Computed values

| Formula | Symmetry | Functional | Result |
|---|---|---|---|
| AcIBrF | R3m | r2SCAN+rVV10 | 6d orbital population per Ac atom (occupied states) 1.3; band center ε_6d − E<sub>VBM</sub> of occupied Ac states -2.83 eV; 5f orbital population per Ac atom (occupied states) 0.4; band center ε_5f − E<sub>VBM</sub> of occupied Ac states -2.57 eV; 5p orbital population per I atom (occupied states) 5.2; band center ε_5p − E<sub>VBM</sub> of occupied I states -0.86 eV |
| Pd3Sn2As | Cmc21 | r2SCAN meta-GGA | 4d orbital population per Pd atom (occupied states) 9.2; barycentre of the filled part of the Pd 4d band referenced to the Fermi energy -3.61 eV; 5s orbital population per Sn atom (occupied states) 1.5; barycentre of the filled part of the Sn 5s band referenced to the Fermi energy -7.37 eV; 5p orbital population per Sn atom (occupied states) 2.4; barycentre of the filled part of the Sn 5p band referenced to the Fermi energy -3.39 eV |
| YbNi2P2 | I4/mmm | r2SCAN meta-GGA | 5d orbital population per Yb atom (occupied states) 2.2; 4f orbital population per Yb atom (occupied states) 13.7; barycentre of the filled part of the Yb 4f band referenced to the Fermi energy -0.42 eV; 3d orbital population per Ni atom (occupied states) 8.9; barycentre of the filled part of the Ni 3d band referenced to the Fermi energy -2.44 eV; 3p orbital population per P atom (occupied states) 3.7 |
| Pd<sub>2</sub>BiSb | P-6m2 | r2SCAN meta-GGA | 5s orbital population per Sb atom (occupied states) 1.7; barycentre of the filled part of the Sb 5s band referenced to the Fermi energy -9.50 eV; 5p orbital population per Sb atom (occupied states) 3.2; barycentre of the filled part of the Sb 5p band referenced to the Fermi energy -3.48 eV |
| LaBiCu<sub>2</sub>O<sub>2</sub>S<sub>2</sub> | P4mm | r2SCAN meta-GGA | 5d orbital population per La atom (occupied states) 1.3; band center ε_5d − E<sub>VBM</sub> of occupied La states -4.13 eV; 4f orbital population per La atom (occupied states) 0.2; band center ε_4f − E<sub>VBM</sub> of occupied La states -3.06 eV; 6s orbital population per Bi atom (occupied states) 1.8; band center ε_6s − E<sub>VBM</sub> of occupied Bi states -9.93 eV |
| Mg<sub>2</sub>AuAl<sub>3</sub> | P6<sub>3</sub>/mmc | r2SCAN meta-GGA | 5d orbital population per Au atom (occupied states) 9.6; barycentre of the filled part of the Au 5d band referenced to the Fermi energy -6.26 eV; 3p orbital population per Al atom (occupied states) 2.8; barycentre of the filled part of the Al 3p band referenced to the Fermi energy -4.04 eV |
| Ca<sub>6</sub>Al<sub>7</sub>O<sub>16</sub>F | I-42d | r2SCAN meta-GGA | 3p orbital population per Al atom (occupied states) 0.7; band center ε_3p − E<sub>VBM</sub> of occupied Al states -2.73 eV; 2p orbital population per O atom (occupied states) 5.3; band center ε_2p − E<sub>VBM</sub> of occupied O states -1.69 eV; 2p orbital population per F atom (occupied states) 5.8; band center ε_2p − E<sub>VBM</sub> of occupied F states -1.87 eV |
| Y<sub>2</sub>NiGa<sub>8</sub> | P4/mmm | r2SCAN meta-GGA | 4d orbital population per Y atom (occupied states) 2.5; barycentre of the filled part of the Y 4d band referenced to the Fermi energy -2.90 eV; 3d orbital population per Ni atom (occupied states) 8.8; barycentre of the filled part of the Ni 3d band referenced to the Fermi energy -2.59 eV; 4s orbital population per Ga atom (occupied states) 1.1; barycentre of the filled part of the Ga 4s band referenced to the Fermi energy -6.45 eV |
| LuCuIn | P-62m | r2SCAN meta-GGA | 5d orbital population per Lu atom (occupied states) 2.2; barycentre of the filled part of the Lu 5d band referenced to the Fermi energy -2.35 eV; 4f orbital population per Lu atom (occupied states) 14; barycentre of the filled part of the Lu 4f band referenced to the Fermi energy -5.13 eV; 3d orbital population per Cu atom (occupied states) 9.7; barycentre of the filled part of the Cu 3d band referenced to the Fermi energy -3.39 eV |
| Y<sub>3</sub>RhPt<sub>2</sub>Ga<sub>2</sub>Sn | Amm2 | r2SCAN meta-GGA | 4s orbital population per Ga atom (occupied states) 1.2; barycentre of the filled part of the Ga 4s band referenced to the Fermi energy -6.49 eV; 4p orbital population per Ga atom (occupied states) 2.2; barycentre of the filled part of the Ga 4p band referenced to the Fermi energy -2.60 eV; 5s orbital population per Sn atom (occupied states) 1.3; barycentre of the filled part of the Sn 5s band referenced to the Fermi energy -7.83 eV |
| CsCoO<sub>2</sub> | Cmce | r2SCAN+U | 5p orbital population per Cs atom (occupied states) 5.9; band center ε_5p − E<sub>VBM</sub> of occupied Cs states -7.70 eV; 3d orbital population per Co atom (occupied states) 6.9; band center ε_3d − E<sub>VBM</sub> of occupied Co states -4.18 eV; 2p orbital population per O atom (occupied states) 5.2; band center ε_2p − E<sub>VBM</sub> of occupied O states -2.50 eV |
| AcScO<sub>3</sub> | Imma | r2SCAN meta-GGA | 3d orbital population per Sc atom (occupied states) 1.2; band center ε_3d − E<sub>VBM</sub> of occupied Sc states -2.23 eV; 6d orbital population per Ac atom (occupied states) 1.1; band center ε_6d − E<sub>VBM</sub> of occupied Ac states -2.16 eV; 5f orbital population per Ac atom (occupied states) 0.4; band center ε_5f − E<sub>VBM</sub> of occupied Ac states -1.61 eV |
| V<sub>2</sub>Pd<sub>9</sub>Au | P4/mmm | r2SCAN meta-GGA | 3d orbital population per V atom (occupied states) 3.6; barycentre of the filled part of the V 3d band referenced to the Fermi energy -2.03 eV; 4d orbital population per Pd atom (occupied states) 9.3; barycentre of the filled part of the Pd 4d band referenced to the Fermi energy -2.87 eV; 5d orbital population per Au atom (occupied states) 9.7; barycentre of the filled part of the Au 5d band referenced to the Fermi energy -4.08 eV |
| Hf2PbC | P63/mmc | r2SCAN meta-GGA | 5d orbital population per Hf atom (occupied states) 3.0; 6s orbital population per Pb atom (occupied states) 1.5; barycentre of the filled part of the Pb 6s band referenced to the Fermi energy -9.27 eV; 6p orbital population per Pb atom (occupied states) 2.7; barycentre of the filled part of the Pb 6p band referenced to the Fermi energy -3.25 eV; 2p orbital population per C atom (occupied states) 3.3 |
| Gd<sub>2</sub>Sn<sub>2</sub>O<sub>7</sub> (gadolinium stannate) | Fd-3m | r2SCAN meta-GGA | 5d orbital population per Gd atom (occupied states) 1.1; band center ε_5d − E<sub>VBM</sub> of occupied Gd states -2.42 eV; 4f orbital population per Gd atom (occupied states) 7.1; band center ε_4f − E<sub>VBM</sub> of occupied Gd states -2.45 eV; 5s orbital population per Sn atom (occupied states) 0.7; band center ε_5s − E<sub>VBM</sub> of occupied Sn states -6.09 eV |
| Ba7Ge(BO3)6 | R-3 | r2SCAN meta-GGA | 5p orbital population per Ba atom (occupied states) 5.9; band center ε_5p − E<sub>VBM</sub> of occupied Ba states -10.42 eV; 4s orbital population per Ge atom (occupied states) 0.6; band center ε_4s − E<sub>VBM</sub> of occupied Ge states -8.84 eV; 4p orbital population per Ge atom (occupied states) 1.1; band center ε_4p − E<sub>VBM</sub> of occupied Ge states -5.88 eV |
| Bi<sub>2</sub>Si<sub>2</sub>O<sub>7</sub> | C2/m | r2SCAN meta-GGA | 6s orbital population per Bi atom (occupied states) 1.8; band center ε_6s − E<sub>VBM</sub> of occupied Bi states -8.45 eV; 6p orbital population per Bi atom (occupied states) 1.2; band center ε_6p − E<sub>VBM</sub> of occupied Bi states -4.67 eV; 3p orbital population per Si atom (occupied states) 0.9; band center ε_3p − E<sub>VBM</sub> of occupied Si states -5.03 eV |
| Mg<sub>3</sub>IrAl<sub>3</sub>Ge<sub>2</sub> | P-62m | r2SCAN meta-GGA | 5d orbital population per Ir atom (occupied states) 8.4; barycentre of the filled part of the Ir 5d band referenced to the Fermi energy -2.89 eV; 3p orbital population per Al atom (occupied states) 2.4; barycentre of the filled part of the Al 3p band referenced to the Fermi energy -3.96 eV; 4s orbital population per Ge atom (occupied states) 1.5; barycentre of the filled part of the Ge 4s band referenced to the Fermi energy -8.51 eV |
| LuTc<sub>4</sub>Ge<sub>2</sub> | Cmmm | r2SCAN meta-GGA | 4s orbital population per Ge atom (occupied states) 1.3; barycentre of the filled part of the Ge 4s band referenced to the Fermi energy -9.35 eV; 4p orbital population per Ge atom (occupied states) 3.0; barycentre of the filled part of the Ge 4p band referenced to the Fermi energy -3.48 eV |
| Ni<sub>2</sub>TeO<sub>6</sub> | P4<sub>2</sub>/mnm | r2SCAN+U | 3d orbital population per Ni atom (occupied states) 8.0; barycentre of the filled part of the Ni 3d band referenced to the Fermi energy -3.40 eV; 5s orbital population per Te atom (occupied states) 0.7; barycentre of the filled part of the Te 5s band referenced to the Fermi energy -10.21 eV; 5p orbital population per Te atom (occupied states) 1.2; barycentre of the filled part of the Te 5p band referenced to the Fermi energy -6.00 eV |
| IrPd<sub>3</sub>Pt<sub>4</sub> | I4/mmm | r2SCAN meta-GGA | 5d orbital population per Ir atom (occupied states) 7.9; barycentre of the filled part of the Ir 5d band referenced to the Fermi energy -3.16 eV; 4d orbital population per Pd atom (occupied states) 9.2; barycentre of the filled part of the Pd 4d band referenced to the Fermi energy -2.86 eV; 5d orbital population per Pt atom (occupied states) 8.9; barycentre of the filled part of the Pt 5d band referenced to the Fermi energy -3.40 eV |
| HfZrBiAs | P-6m2 | r2SCAN meta-GGA | 6p orbital population per Bi atom (occupied states) 3.6; barycentre of the filled part of the Bi 6p band referenced to the Fermi energy -2.93 eV; 4s orbital population per As atom (occupied states) 1.5; barycentre of the filled part of the As 4s band referenced to the Fermi energy -12.12 eV; 4p orbital population per As atom (occupied states) 3.7; barycentre of the filled part of the As 4p band referenced to the Fermi energy -4.25 eV |
| CaY<sub>2</sub>Zn | P4mm | r2SCAN meta-GGA | 4d orbital population per Y atom (occupied states) 2.2; barycentre of the filled part of the Y 4d band referenced to the Fermi energy -0.99 eV; 3d orbital population per Zn atom (occupied states) 10; barycentre of the filled part of the Zn 3d band referenced to the Fermi energy -7.13 eV |
| Ba<sub>16</sub>Pt<sub>3</sub>Au<sub>5</sub> | Cm | r2SCAN meta-GGA | 5p orbital population per Ba atom (occupied states) 6.0; barycentre of the filled part of the Ba 5p band referenced to the Fermi energy -14.49 eV; 5d orbital population per Pt atom (occupied states) 9.5; barycentre of the filled part of the Pt 5d band referenced to the Fermi energy -3.06 eV; 5d orbital population per Au atom (occupied states) 9.8; barycentre of the filled part of the Au 5d band referenced to the Fermi energy -4.89 eV |
| C<sub>15</sub>H<sub>14</sub>N<sub>2</sub>O | P2<sub>1</sub> | r2SCAN+rVV10 | 2p orbital population per N atom (occupied states) 3.5; band center ε_2p − E<sub>VBM</sub> of occupied N states -6.21 eV |
| C<sub>4</sub>H<sub>4</sub>ON<sub>2</sub>S | P-1 | r2SCAN+rVV10 | 2p orbital population per C atom (occupied states) 2.4; band center ε_2p − E<sub>VBM</sub> of occupied C states -5.68 eV; 1s orbital population per H atom (occupied states) 0.6; band center ε_1s − E<sub>VBM</sub> of occupied H states -6.91 eV; 2p orbital population per O atom (occupied states) 4.6; band center ε_2p − E<sub>VBM</sub> of occupied O states -3.27 eV |
| BaScGa<sub>2</sub> | P4/mmm | r2SCAN meta-GGA | 5p orbital population per Ba atom (occupied states) 5.9; barycentre of the filled part of the Ba 5p band referenced to the Fermi energy -14.12 eV; 3d orbital population per Sc atom (occupied states) 1.8; barycentre of the filled part of the Sc 3d band referenced to the Fermi energy -1.77 eV; 4s orbital population per Ga atom (occupied states) 1.4; barycentre of the filled part of the Ga 4s band referenced to the Fermi energy -5.98 eV |
| Ho<sub>4</sub>CoCd | F-43m | r2SCAN meta-GGA | 5d orbital population per Ho atom (occupied states) 2.2; barycentre of the filled part of the Ho 5d band referenced to the Fermi energy -1.40 eV; 3d orbital population per Co atom (occupied states) 8.0; barycentre of the filled part of the Co 3d band referenced to the Fermi energy -1.46 eV; 4d orbital population per Cd atom (occupied states) 9.9; barycentre of the filled part of the Cd 4d band referenced to the Fermi energy -8.92 eV |
| Ca<sub>2</sub>AuSb | P4/mmm | r2SCAN+rVV10 | 5d orbital population per Au atom (occupied states) 9.9; barycentre of the filled part of the Au 5d band referenced to the Fermi energy -4.44 eV; 5s orbital population per Sb atom (occupied states) 1.8; barycentre of the filled part of the Sb 5s band referenced to the Fermi energy -9.36 eV; 5p orbital population per Sb atom (occupied states) 4.6; barycentre of the filled part of the Sb 5p band referenced to the Fermi energy -2.39 eV |
| Sr<sub>2</sub>Cu<sub>4</sub>GaGe<sub>3</sub> | P-4m2 | r2SCAN meta-GGA | 4s orbital population per Ge atom (occupied states) 1.6; barycentre of the filled part of the Ge 4s band referenced to the Fermi energy -8.51 eV; 4p orbital population per Ge atom (occupied states) 3.5; barycentre of the filled part of the Ge 4p band referenced to the Fermi energy -2.68 eV |
| C<sub>6</sub>H<sub>13</sub>ClN<sub>2</sub> | Cmc2<sub>1</sub> | r2SCAN+rVV10 | 2p orbital population per C atom (occupied states) 2.9; band center ε_2p − E<sub>VBM</sub> of occupied C states -5.41 eV; 1s orbital population per H atom (occupied states) 0.7; band center ε_1s − E<sub>VBM</sub> of occupied H states -5.70 eV; 2p orbital population per N atom (occupied states) 3.5; band center ε_2p − E<sub>VBM</sub> of occupied N states -5.82 eV |
| Ba<sub>2</sub>Rh<sub>2</sub>Cu | Immm | r2SCAN meta-GGA | 5p orbital population per Ba atom (occupied states) 5.9; barycentre of the filled part of the Ba 5p band referenced to the Fermi energy -13.39 eV; 4d orbital population per Rh atom (occupied states) 8.8; barycentre of the filled part of the Rh 4d band referenced to the Fermi energy -1.54 eV; 3d orbital population per Cu atom (occupied states) 9.7; barycentre of the filled part of the Cu 3d band referenced to the Fermi energy -2.68 eV |